compound & space group & system & method & remark & result \\
\hline
CaZn2Se3 & No. 156 & - & HSE06 hybrid DFT & - & calculated band-gap energy 2.33 eV \\
ordered SrSe1.5S1.5 & No. 1 & - & r2SCAN meta-GGA & doubtful & static k value 10.0 \\
Pd5Sn7 & I4mm & -3% uniaxial strain along [100] & r2SCAN meta-GGA & - & cell parameter along the c axis 6.692 Å; mass per unit volume 9.018 g cm⁻³; mean nearest-neighbor separation 2.672 Å; shortest Pd nearest-neighbour distance 2.564 Å; longest Pd bond length in the first coordination shell 3.202 Å; strain averaged over the two transverse directions 1.143 % \\
NaBO2 & No. 122 & - & PET-MAD-S 1.6 (machine-learned potential) & - & elastic stiffness coefficient c44 107.3 GPa; polycrystalline Poisson's ratio ν (Hill average) 0.250; longitudinal acoustic velocity (polycrystalline average) 9.368 km/s; vt (polycrystal) 5.409 km/s; θD from elastic constants 878.4 K \\